Calculated properties

[r2SCAN] TiMoGaC in P-6m2: electron occupation of the 3d subshell per titanium atom = 2.8, occupied Ti 3d band centre relative to E_F = -2.79 eV, electron occupation of the 4d subshell per molybdenum atom = 5.1, occupied Mo 4d band centre relative to E_F = -3.40 eV, electron occupation of the 4s subshell per gallium atom = 1.2, occupied Ga 4s band centre relative to E_F = -6.54 eV
[r2SCAN+rVV10] Sb2CNS3F11 in P-1: electron occupation of the 5s subshell per antimony atom = 0.6, normalized first moment of the occupied Sb 5s projected density of states about the VBM = -10.28 eV, electron occupation of the 5p subshell per antimony atom = 0.8, normalized first moment of the occupied Sb 5p projected density of states about the VBM = -6.95 eV, electron occupation of the 2p subshell per carbon atom = 2.1, normalized first moment of the occupied C 2p projected density of states about the VBM = -6.65 eV
[r2SCAN] SrTa4O11 in P6322: electron occupation of the 5d subshell per tantalum atom = 2.3, normalized first moment of the occupied Ta 5d projected density of states about the VBM = -3.60 eV, electron occupation of the 2p subshell per oxygen atom = 4.9, normalized first moment of the occupied O 2p projected density of states about the VBM = -2.21 eV
[r2SCAN] BaLaBiO4 in Imma: electron occupation of the 6s subshell per bismuth atom = 1.8, normalized first moment of the occupied Bi 6s projected density of states about the VBM = -8.43 eV, electron occupation of the 6p subshell per bismuth atom = 1.4, normalized first moment of the occupied Bi 6p projected density of states about the VBM = -3.66 eV, electron occupation of the 2p subshell per oxygen atom = 5.0, normalized first moment of the occupied O 2p projected density of states about the VBM = -2.18 eV
[r2SCAN] NdNiGa4 in Cmcm: electron occupation of the 5d subshell per neodymium atom = 2.4, occupied Nd 5d band centre relative to E_F = -2.78 eV, electron occupation of the 3d subshell per nickel atom = 8.9, occupied Ni 3d band centre relative to E_F = -2.36 eV, electron occupation of the 4s subshell per gallium atom = 1.1, occupied Ga 4s band centre relative to E_F = -6.47 eV
[r2SCAN] La2Au3InAl4 in P-4m2: electron occupation of the 5s subshell per indium atom = 1.0, occupied In 5s band centre relative to E_F = -6.37 eV, electron occupation of the 5p subshell per indium atom = 2.3, occupied In 5p band centre relative to E_F = -3.31 eV, electron occupation of the 3p subshell per aluminum atom = 2.2, occupied Al 3p band centre relative to E_F = -2.99 eV
[r2SCAN] CaPu2Se4 in I-42d: electron occupation of the 6d subshell per plutonium atom = 2.1, electron occupation of the 5f subshell per plutonium atom = 5.4, normalized first moment of the occupied Pu 5f projected density of states about the VBM = -0.71 eV, electron occupation of the 4p subshell per selenium atom = 4.6, normalized first moment of the occupied Se 4p projected density of states about the VBM = -2.64 eV
[r2SCAN+rVV10] Sr4SnBiO in Cmcm: electron occupation of the 6p subshell per bismuth atom = 4.9, occupied Bi 6p band centre relative to E_F = -1.34 eV, electron occupation of the 2p subshell per oxygen atom = 5.4, occupied O 2p band centre relative to E_F = -3.26 eV
[r2SCAN] CaCu4ZnGa2 in R-3m: electron occupation of the 4p subshell per gallium atom = 3.1, occupied Ga 4p band centre relative to E_F = -3.04 eV
[r2SCAN] CaAl in Cmcm: electron occupation of the 3p subshell per aluminum atom = 2.9, occupied Al 3p band centre relative to E_F = -1.73 eV
[r2SCAN] SrLa2GeN4 in Cmcm: electron occupation of the 5d subshell per lanthanum atom = 1.5, normalized first moment of the occupied La 5d projected density of states about the VBM = -2.19 eV, electron occupation of the 4f subshell per lanthanum atom = 0.2, normalized first moment of the occupied La 4f projected density of states about the VBM = -1.29 eV, electron occupation of the 4s subshell per germanium atom = 1.0, normalized first moment of the occupied Ge 4s projected density of states about the VBM = -9.61 eV
[r2SCAN+rVV10] Rb3ThCl7 in Cm: electron occupation of the 4p subshell per rubidium atom = 6.0, normalized first moment of the occupied Rb 4p projected density of states about the VBM = -8.90 eV, electron occupation of the 6d subshell per thorium atom = 2.0, electron occupation of the 5f subshell per thorium atom = 0.6, normalized first moment of the occupied Th 5f projected density of states about the VBM = -1.42 eV, electron occupation of the 3p subshell per chlorine atom = 5.5
[r2SCAN+rVV10] wurtzite HgSe in P63mc: electron occupation of the 5d subshell per mercury atom = 10, occupied Hg 5d band centre relative to E_F = -6.68 eV, electron occupation of the 4p subshell per selenium atom = 5.0, occupied Se 4p band centre relative to E_F = -2.61 eV
[r2SCAN] MgNb2Rh3Bi3 in Cc: electron occupation of the 6p subshell per bismuth atom = 3.6, normalized first moment of the occupied Bi 6p projected density of states about the VBM = -3.23 eV
[r2SCAN] RaSrTa2O7 in Immm: electron occupation of the 5d subshell per tantalum atom = 2.4, normalized first moment of the occupied Ta 5d projected density of states about the VBM = -3.63 eV, electron occupation of the 2p subshell per oxygen atom = 5.0, normalized first moment of the occupied O 2p projected density of states about the VBM = -2.20 eV
[r2SCAN+rVV10] C17H10FN3O2 in P-1: electron occupation of the 2p subshell per carbon atom = 2.7, normalized first moment of the occupied C 2p projected density of states about the VBM = -5.16 eV, electron occupation of the 1s subshell per hydrogen atom = 0.7, normalized first moment of the occupied H 1s projected density of states about the VBM = -6.15 eV, electron occupation of the 2p subshell per oxygen atom = 4.4, normalized first moment of the occupied O 2p projected density of states about the VBM = -4.53 eV